{"formula": "K5AuP2", "sg": "R-3m, No. 166", "case": "(11-20) face, slab thickness = 13.9 Å", "xc": "vdW-DF2", "remark": "doubtful: it includes the strain energy of another functional's geometry", "surface energy [J/m2]": 0.50}
{"formula": "AlB2-type CrB2", "sg": "P6/mmm", "case": "(10-11) surface, 9.6 Å film", "xc": "hybrid DFT (HSE06)", "remark": "doubtful: it includes the strain energy of another functional's geometry", "surface energy [J/m2]": 3.36}
{"formula": "Hf4BiAsP2", "sg": "P-6m2, No. 187", "case": "(11-20) face, slab thickness = 3.7 Å", "xc": "HISS", "remark": "doubtful: it includes the strain energy of another functional's geometry", "surface energy [J/m2]": 1.16}
{"formula": "PtGaSi", "sg": "P4/nmm, No. 129", "case": "neutral Pt-on-Si antisite defect, 24 atoms/cell", "xc": "optB88-vdW", "electronic DOS in a window of about ±0.4 eV centered on the Fermi energy [states/eV per atom]": 0.378}
{"formula": "Pd2AuCuSn4", "case": "thin (10-10)-oriented layer, roughly 11 angstroms thick", "xc": "DFT (PBEsol)", "WF [eV]": 4.31}
{"formula": "CdHg6SeTe6", "sg": "Imm2, No. 44", "xc": "DFT (PBEsol)", "theoretical energy gap between occupied and unoccupied states [eV]": 0.000}
{"formula": "YTiCu5Pd", "sg": "Pmm2", "xc": "hybrid DFT (HSE06)", "volume [Å³ per atom]": 15.1}
{"formula": "CoIn5", "sg": "I4/mcm, No. 140", "case": "substitutional Cu impurity at the Co site, sublattice concentration 1/4", "xc": "DFT (LDA)", "remark": "doubtful: it includes the strain energy of another functional's geometry", "substitution energy [eV]": -0.04}
{"formula": "CsCl-type RhIn", "sg": "Pm-3m, No. 221", "case": "substitutional Mg impurity at the In site, sublattice concentration 1/16", "xc": "r2SCAN+SOC", "substitution energy [eV]": -0.70}
{"formula": "HfPd5In4", "sg": "P4/mmm", "case": "(110) surface, 4.7 Å film", "xc": "DFT (r2SCAN)", "WF [eV]": 4.34}
{"formula": "Fe7Co5PdNi", "sg": "P4mm, No. 99", "xc": "hybrid DFT (HSE06)", "remark": "doubtful: the cell isn't fully relaxed", "formation energy from the elements [eV/atom]": -0.37}
{"formula": "BaCu3O4", "sg": "Cmmm, No. 65", "case": "substitutional Li impurity at the Cu site (site 2 of 2), sublattice concentration 1/12", "xc": "r2SCAN+D4", "remark": "doubtful: the moment doesn't fit the electron count, so bands are partly filled on this k-mesh", "total magnetic moment per cell [μ_B]": 2.735, "largest on-site spin moment [μ_B]": 0.556}